| formula | space group | case | method | interatomic distance d_N–O from the defect N, averaged over 2 adjacent O atoms [Å] | net integrated spin magnetization [μB] |
|---|---|---|---|---|---|
| ferroelectric orthorhombic hafnium oxide | - | Mg_Hf-N_O pair, q = +3, 3-coordinate O site, point group C1 | r²SCAN | 1.266 | 0 |
| monoclinic ZrO2 | P21/c | Mg on Zr's site next to N on O's site, charge +3, at a 3-fold site of O, C1 symmetry | r²SCAN | 1.269 | 0 |